DFT results

| Crystal | Space group | Method | Result |
|---|---|---|---|
| Pb₄Bi₂S₇ | R-3m, no. 166 | r2SCAN+rVV10 | mn* parallel to the (001) plane 0.21 m0 |
| C₂H₈NO₅P | P2₁/c, no. 14 | r2SCAN+rVV10 | me* along b 5.2 m0; conduction-band effective mass at 22° from [101] 6.8 m0; conduction-band effective mass at 9° from [10−1] 14 m0 |
| C₅H₁₁Cl₂NO₂PtS | P1, no. 1 | r2SCAN+rVV10 | me* at 5° from the ab-plane normal 5.2 m0; effective mass of electrons at an angle of 5° to the crystallographic b axis 24 m0 |
| RhSeF | C2/m | r2SCAN+rVV10 | electron mass parallel to the c-axis 0.44 m0; effective mass of electrons normal to the (100) plane 0.64 m0; me* along b 0.88 m0 |
| HfZrO₄ | P-1, no. 2 | r2SCAN | electron effective mass m* along a direction tilted 16° from the reciprocal axis a* 1.1 m0; electron effective mass at 17° from the normal to the ac plane 1.4 m0; effective mass mn* for electrons 15° away from the c axis 6.3 m0 |
| Mn2ZrSnO6 | R3 | r2SCAN+U | mn* parallel to the (001) plane 0.37 m0; electron mass parallel to the c-axis 0.49 m0 |
| Dion–Jacobson RbPrNb₂O₇ | Imma, no. 74 | r2SCAN | a-axis electron effective mass 0.38 m0; electron mass parallel to the c-axis 0.46 m0 |
| SrPt₂S₄ | P2₁/m, no. 11 | r2SCAN | electron effective mass m* along a direction tilted 2° from the reciprocal axis a* 0.45 m0; effective mass mn* for electrons 2° away from the c axis 1.1 m0; me* along b 1.4 m0 |